First-principles data

Formula, Symmetry, System, Functional, Remark, "Mean initial-state Te 3d binding energy shift of 3 atoms at 2.7 Å from the defect centre, relative to the pristine crystal [eV]", Initial-state Te 3d core-level binding energy shift relative to the pristine crystal for an atom 2.8 Å from the defect center [eV], "Mean initial-state Cd 3d binding energy shift of 12 atoms at 4.6 Å from the defect centre, relative to the pristine crystal [eV]"
zinc-blende cadmium(II) telluride, "F-43m, No. 216", "Au atom occupying a Cd lattice site (Au_Cd), charge -1", DFT-r2SCAN, "such values missed their lab check, which had only other elements", -0.35, -0.35, -0.30